Calculated properties

Within r2SCAN+rVV10, the reaction Ti-O + H2O → Ti-OH + H-O of one molecule with one Ti-O bond in amorphous phase of TiO2 (one bond selected for low ETS, r = 1.88 Å, CN(attacked Ti) = 5 O, CN(leaving O) = 3 Ti, θ(Ti–O–Ti) = 101° and 127° relative to the bond) (remark: a learned potential made the glass; other bonds change too; the attacked bond doesn't fully break) is found to have a zero-point correction to the transition-state energy (relative to the free gas and the empty glass) of 0.01 eV and a zero-point correction to the reaction energy (from the free gas and the empty glass) of 0.11 eV.
Within r2SCAN+rVV10, the reaction Si-C + H2 → Si-H + H-C of one molecule with one Si-C bond in hydrogenated amorphous SiCN with 39 atomic percent hydrogen (simulated as Si36N22C28H54) (local environment of one typical 1.92 Å bond: 2 N and 2 C around the attacked Si, 4 Si around the leaving C, whose remaining bonds make 98°, 106° and 108° with that bond) (remark: the glass is a bond-switching model; other bonds change too) is found to have a zero-point correction to the transition-state energy (relative to the free gas and the empty glass) of 0.16 eV.
Within r2SCAN+rVV10, the reaction Si-C + HF → Si-F + H-C of one molecule with one Si-C bond in a-SiC:H with 42 at.% H (modeled as Si40C44H60) (local environment of one typical 1.95 Å bond: 1 H and 3 C around the attacked Si, 4 Si around the leaving C, whose remaining bonds make 108°, 109° and 110° with that bond) (remark: the glass is a bond-switching model; the highest of 2 saddles; a higher saddle may lie on the way) is found to have a zero-point correction to the transition-state energy (relative to the free gas and the empty glass) of -0.01 eV.
Within r2SCAN+rVV10, the reaction Si-N + NH3 → Si-NH2 + H-N of one molecule with one Si-N bond in amorphous phase of Si2N2O (one representative bond, length 1.69 Å, reacting Si center with 1 O and 3 N neighbors, departing N with 3 Si at 90° and 156° relative to the bond) (remark: a learned potential made the glass; rough, as the saddle's unstable mode wasn't resolved; the attacked bond doesn't fully break; a higher saddle may lie on the way) is found to have a zero-point correction to the transition-state energy (relative to the free gas and the empty glass) of 0.05 eV.
Within r2SCAN+rVV10, the reaction Si-O + HF → Si-F + H-O of one molecule with one Si-O bond in amorphous phase of Hf2Si2O5N2 (at one 1.59 Å bond picked as typical, with the attacked Si bonded to 2 O and 2 N, and the leaving O to 1 Si and 1 Hf at an angle of 171° to the bond) (remark: a learned potential made the glass; other bonds change too; rough, as the saddle's unstable mode wasn't resolved; the attacked bond doesn't fully break) is found to have a zero-point correction to the transition-state energy (relative to the free gas and the empty glass) of 0.06 eV.
The reaction Si-N + NH3 → Si-NH2 + H-N of one molecule with one Si-N bond in amorphous phase of Si3N4 (one bond chosen as representative, 1.74 Å long, coordination 4 N at the attacked Si and 3 Si at the leaving N, angles to the bond at that N 118° and 124°) was studied in r2SCAN+rVV10 (remark: a learned potential made the glass; other bonds change too; the highest of 2 saddles; the attacked bond doesn't fully break; a higher saddle may lie on the way), where its zero-point correction to the transition-state energy (relative to the free gas and the empty glass) equals 0.08 eV.
The reaction Si-O + H2O → Si-OH + H-O of one molecule with one Si-O bond in CH2-bridged OSG (SiCOH) with CH2 at 25% of the bridging sites (modeled as Si32C16O48H32) (one bond selected for low ETS, r = 1.63 Å, θ(Si–O–Si) = 138°, nearest neighbors of attacked Si: 3 O and 1 C, of leaving O: 2 Si) was studied in r2SCAN+rVV10 (remark: the glass is a bond-switching model; the highest of 2 saddles; rough, as the saddle's unstable mode wasn't resolved), where its zero-point correction to the transition-state energy (relative to the free gas and the empty glass) equals 0.07 eV.
Within r2SCAN+rVV10, the reaction Ta-O + HF → Ta-F + H-O of one molecule with one Ta-O bond in amorphous phase of Ta2O5 (one bond chosen as representative, 2.07 Å long, coordination 6 O at the attacked Ta and 3 Ta at the leaving O, angles to the bond at that O 106° and 106°) (remark: a learned potential made the glass; other bonds change too; the attacked bond doesn't fully break; a higher saddle may lie on the way) is found to have a zero-point correction to the transition-state energy (relative to the free gas and the empty glass) of -0.01 eV.
Within r2SCAN+rVV10, the etch step (*O)2SiF(OH) + HF(g) + NH3(g) → (*O)2SiF2 + H2O(g) + NH3(g) (HF replacing OH, with NH3 as the proton's relay) on low-quartz SiO2 (0001) surface covered with geminal silanols at 9.7 OH groups per nm² (1.44 nm² surface cell) (remark: the saddle covers only a later part of the step; the saddle may be that of another motion) is found to have a zero-point correction to the transition-state energy (relative to the separated reactants) of 0.18 eV.
Within r2SCAN+rVV10, the reaction Si-Si + HF → Si-F + H-Si of one molecule with one Si-Si bond in non-crystalline SiOₓ of composition x = 1.5 (Si44O66 cell) (for one 2.32 Å bond taken as typical, between an attacked Si with 3 O and 1 Si nearest neighbours and a leaving Si with 2 O and 2 Si at 97°, 109° and 130° to the bond) (remark: the glass is a bond-switching model; other bonds change too; the highest of 2 saddles; leaves out any barrier to the bond's final parting; a higher saddle may lie on the way) is found to have a zero-point correction to the transition-state energy (relative to the free gas and the empty glass) of -0.06 eV.
The reaction Zr-O + H2O → Zr-OH + H-O of one molecule with one Zr-O bond in amorphous phase of Zr2Al2O7 (for cleavage of one typical Zr–O bond of length 2.28 Å, Zr center bound to 8 O, departing O bound to 2 Al and 2 Zr, angles at O of 99°, 102° and 135° to the bond) was studied in r2SCAN+rVV10 (remark: a learned potential made the glass; other bonds change too; the highest of 2 saddles; rough, as the saddle's unstable mode wasn't resolved; the attacked bond doesn't fully break; a higher saddle may lie on the way), where its zero-point correction to the transition-state energy (relative to the free gas and the empty glass) equals 0.09 eV.
The reaction Si-C + NH3 → Si-NH2 + H-C of one molecule with one Si-C bond in SiOCN (amorphous, 11 at% H, model formula Si40O40N18C10H14) (at one 1.98 Å bond picked for a low transition state and for a low product, with the attacked Si bonded to 2 O, 1 N and 1 C, and the leaving C to 2 H and 2 Si at angles of 97°, 109° and 140° to the bond) was studied in r2SCAN+rVV10 (remark: the glass is a bond-switching model; rough, as the saddle's unstable mode wasn't resolved), where its zero-point correction to the transition-state energy (relative to the free gas and the empty glass) equals 0.09 eV.